{"compound": "(110)-oriented tetragonal NbCu2 surface", "space_group": "I4/mmm", "system": "9.6 Å film", "method": "BEEF-vdW", "density of states N(E) averaged over approximately EF ± 0.2 eV [states/eV per atom]": 0.749}
{"compound": "RhPt5", "system": "(100) thin film, about 10 Å thick, with Pd for the outermost Pt", "method": "r²SCAN", "density of states N(E) averaged over approximately EF ± 0.2 eV [states/eV per atom]": 1.740}
{"compound": "rhombohedral BaLaTe2", "space_group": "R-3m", "method": "r²SCAN", "density of states N(E) averaged over approximately EF ± 0.2 eV [states/eV per atom]": 0.517, "mean magnitude of the group velocity on the Fermi surface [10⁵ m/s]": 4.939}
{"compound": "(110)-oriented triclinic LaNiCu2 surface", "space_group": "P-1", "system": "12.1 Å film", "method": "r²SCAN", "density of states N(E) averaged over approximately EF ± 0.2 eV [states/eV per atom]": 0.473}
{"compound": "PtAu3", "space_group": "P4/mmm", "system": "(110) surface, 8.1 Å film", "method": "r2SCAN+rVV10", "density of states N(E) averaged over approximately EF ± 0.2 eV [states/eV per atom]": 0.394}
{"compound": "tetragonal Ru2CoNi2Al5", "space_group": "P4/mmm", "method": "HSE", "remark": "doubtful", "density of states N(E) averaged over approximately EF ± 0.2 eV [states/eV per atom]": 0.277}
{"compound": "tetragonal TiRh2Al3", "space_group": "P4/mmm", "method": "r²SCAN", "density of states N(E) averaged over approximately EF ± 0.2 eV [states/eV per atom]": 0.383}
{"compound": "hexagonal HfPtAl", "space_group": "P-62m", "method": "vdW-DF2", "density of states N(E) averaged over approximately EF ± 0.2 eV [states/eV per atom]": 0.407}
{"compound": "(010)-oriented monoclinic HfTa2MoC4 surface", "space_group": "C2/m", "system": "4.7 Å film", "method": "r2SCAN+SOC", "density of states N(E) averaged over approximately EF ± 0.2 eV [states/eV per atom]": 0.538}
{"compound": "(100)-oriented tetragonal LaRh2B2N surface", "space_group": "I4/mmm", "system": "7.7 Å film", "method": "r²SCAN", "remark": "doubtful", "density of states N(E) averaged over approximately EF ± 0.2 eV [states/eV per atom]": 0.306}
{"compound": "TaPtS2Se2", "space_group": "Cm", "system": "sheet, 1 layer", "method": "HSE06+D3(BJ)", "density of states N(E) averaged over approximately EF ± 0.2 eV [states/eV per atom]": 0.559}
{"compound": "Mo", "system": "(001) thin film, about 8 Å thick, with Nb for the outermost Mo", "method": "HSE12s", "density of states N(E) averaged over approximately EF ± 0.2 eV [states/eV per atom]": 0.737}